Computed values

vapor-phase conversion of MoH2Cl2 and AlH3 into MoH3Cl and AlH2Cl by exchange of ligands by ωB97X-D3(BJ) → Mo-H distance (new bond in the first product) 1.68 Å, Mo-H Mayer bond order (new bond in the first product) 0.98, Hirshfeld charge on the Mo in the first product 0.55 e, Al-Cl distance (new bond in the second product) 2.10 Å, Al-Cl Mayer bond order (new bond in the second product) 1.18, Hirshfeld charge on the Al in the second product 0.52 e